Formula, Space group, Case, Method, Result
Ti6Fe5Ir, Immm, -, DFT (r2SCAN), net magnetic moment 0.11 μB per atom
C17H12N2O, P-1, -, r²SCAN+rVV10, energy above hull 268 meV/atom; cohesive energy 5.33 eV/atom; density 1.39 g/cm³
NdIrIn2, Cmcm, recoil-free γ-ray resonance absorption by iridium-193, DFT (r2SCAN), isomer shift against Ir metal (Ir) 0.24 mm/s
Mg2IrH5, I4mm, -, DFT (r2SCAN), volume 9.1 Å³ per atom
Zn3BeSe4, I-42m, -, r²SCAN with spin–orbit coupling, valence split off energy 0.38 eV; valence spin splitting 0.00 meV; conduction spin splitting 0.00 meV
Mg3NiPt2, Cmmm, -, DFT (r2SCAN), width of hyperbolic range 0.00 eV; mean interband ε2 from 800 to 2500 nm 24
Cd4Te3O11(TeO3), P-1, -, r²SCAN shifted to the HSE06 gap, refractive index at 589 nm (at 45° from c) 2.06; refractive index at 589 nm (at 42° from b) 2.07; refractive index at 589 nm (at 7° from a) 2.13
LiSbS2, C2/c, -, DFT (r2SCAN), gap slope with pressure -261 meV/GPa; theoretical gap slope with log volume 7.31 eV; theoretical least direct gap slope with log volume 5.82 eV; hydrostatic bulk modulus 28.0 GPa
Ti3CoPd2, P4/mmm, -, DFT (r2SCAN), log moment slope with log volume 1.95; hydrostatic bulk modulus 152 GPa
RbAgZnSe2, Cmme, -, r²SCAN+rVV10, "electrons per atom (filled shells, Se 4p) 5.1; band centre from the valence band top (filled shells, Se 4p) -2.30 eV"
ordered Y3In0.5Al0.5, P4/mmm, -, DFT (r2SCAN), volume 28.3 Å³ per atom
CaCuCrSe3, P21/m, -, DFT (r2SCAN), gap slope with pressure 47.5 meV/GPa; theoretical gap slope with log volume -2.71 eV; theoretical least direct gap slope with log volume 0.21 eV; log moment slope with log volume 0.38; hydrostatic bulk modulus 57.0 GPa
Mg6Bi3Sb, Cmc2_1, recoil-free γ-ray resonance absorption by antimony-121, r²SCAN+rVV10, isomer shift against InSb (Sb) 1.39 mm/s; quadrupole coupling (Sb) 3.33 mm/s; field gradient Vzz (Sb) -7.60 ×10²¹ V/m²; field gradient's asymmetry (Sb) 0.21
Ca3Ge, Cmcm, -, DFT (r2SCAN), nearest neighbours (Ca–Ge) 3.09 Å
Ba2Mg, I4/mmm, -, DFT (r2SCAN), "electrons per atom (filled shells, Ba 5p) 6.0; band centre from the Fermi level (filled shells, Ba 5p) -14.52 eV"
CrPtB, Cmcm, -, r²SCAN with spin–orbit coupling, magnetic anisotropy constant 6.23 MJ/m³; magnetic anisotropy energy 1.3 meV per magnetic atom